DFT results

According to DFT-PBEsol, V2LuLaO8 (I-4m2, no. 119) (-2.4% biaxial strain in the (100) plane, other dimensions held) (remark: doubtful) has a hole eff. mass (directional harmonic avg.) of 1.441 m0. At the rev-vdW-DF2 level, ReAgO4 (I4_1cd, no. 110) shows a hole eff. mass (directional harmonic avg.) of 4.697 m0. At the r2SCAN+D3(BJ) level, C4H5BrAtN3 (P-1, no. 2) shows a hole eff. mass (directional harmonic avg.) of 4.941 m0. According to DFT-PBEsol, CaN6 (Fddd, no. 70) (-2.4% biaxial strain in the (100) plane) (remark: doubtful) has a hole eff. mass (directional harmonic avg.) of 4.486 m0. According to r2SCAN+D3(BJ), ScO2 (C2/m) (-1.2% biaxial strain in the (001) plane) (remark: doubtful) has a hole eff. mass (directional harmonic avg.) of 2.390 m0. At the HLE17 level, wurtzite AlN (P63mc) (+3.38% shear strain between [11-20] and [1-100]) shows a hole eff. mass (directional harmonic avg.) of 0.762 m0. At the SCAN level, TeAsI (C2/m) shows a hole eff. mass (directional harmonic avg.) of 0.981 m0. At the rVV10 level, C6H11AuCl2S3 (P2_12_12_1, no. 19) (+2% uniaxial strain along [001]) shows a hole eff. mass (directional harmonic avg.) of 5.000 m0, an energy difference ΔE with respect to the unstrained lattice of 0.232 meV per atom and a longitudinal stress in uniaxial tension (+) or compression (−) of 0.373 GPa. According to DFT-r2SCAN, PdCa2H4 (I4/mmm, no. 139) has a hole eff. mass (directional harmonic avg.) of 0.793 m0, a G_Hill of 29.87 GPa, a Young's modulus (Voigt–Reuss–Hill average) of 74.83 GPa, a single-crystal elastic constant C11 of 104.7 GPa and a single-crystal elastic constant C12 of 17.03 GPa. According to HLE16, SrPbSnO4 (Cmcm) has a hole eff. mass (directional harmonic avg.) of 1.479 m0. At the DFT-HSE06 level, CrSnInCl6 (P3, no. 143) (remark: doubtful) shows a hole eff. mass (directional harmonic avg.) of 2.107 m0. At the WC level, MgSrO4 (C2, no. 5) (+1% biaxial strain in the (100) plane) shows a hole eff. mass (directional harmonic avg.) of 1.832 m0. According to AK13, Cd3MgSeTe3 (P3m1, no. 156) has a hole eff. mass (directional harmonic avg.) of 0.473 m0. According to SCAN, ScLaMgO4 (Aem2, no. 39) (remark: doubtful) has a hole eff. mass (directional harmonic avg.) of 2.161 m0. According to WC, Zn4STe3 (P3m1) has a hole eff. mass (directional harmonic avg.) of 0.213 m0. At the DFT-r2SCAN level, Al4InAs4Sb (R3m, no. 160) (+1% biaxial strain in the (0001) plane) shows a hole eff. mass (directional harmonic avg.) of 0.258 m0, an energy difference ΔE with respect to the unstrained lattice of 2.246 meV per atom and a mean in-plane stress σ∥ (positive = tensile) of 1.420 GPa. At the vdW-DF-C09 level, C46H54Si2 (P-1, no. 2) (remark: doubtful: the cell isn't fully relaxed) shows a hole eff. mass (directional harmonic avg.) of 1.170 m0. At the DFT-r2SCAN level, CBr4 (I-42m) (remark: doubtful) shows a hole eff. mass (directional harmonic avg.) of 2.532 m0. At the PBEsol+D3 level, SiBr4 (C2/c) (at 8 GPa) (remark: doubtful) shows a hole eff. mass (directional harmonic avg.) of 0.959 m0. At the rev-vdW-DF2 level, N3Cl (Cmc2_1, no. 36) (at 4 GPa) shows a hole eff. mass (directional harmonic avg.) of 4.963 m0. According to DFT-HSE06, GaKGeO4 (I-4, no. 82) (remark: doubtful) has a hole eff. mass (directional harmonic avg.) of 2.924 m0. At the DFT-r2SCAN level, Sn4LiKBr10 (I422, no. 97) (on the lattice of KLiSn4I10) shows a hole eff. mass (directional harmonic avg.) of 2.020 m0. According to DFT-HSE06, KBa2BiO5 (Immm) (-1.5% biaxial strain in the (010) plane, other dimensions held) (remark: doubtful) has a hole eff. mass (directional harmonic avg.) of 1.829 m0. According to DFT-r2SCAN, ZrGeSiN4 (Imma, no. 74) (remark: doubtful) has a hole eff. mass (directional harmonic avg.) of 0.741 m0.